Calculations on monoclinic CrVS4 (space group P2/m) with PBE yield a magnetic moment of 0.30 μB/atom. Calculations on L10 NiFe (space group P4/mmm) (uniaxially strained by +3% along [001], zero transverse strain) with r²SCAN yield a magnetic moment of 1.76 μB/atom. Experiment gives unstrained Fe0.5Ni0.5 (alloy, Fm-3m) a saturation moment per atom of 1.56 μB (single crystal, 300 K, disordered, volume magnetization).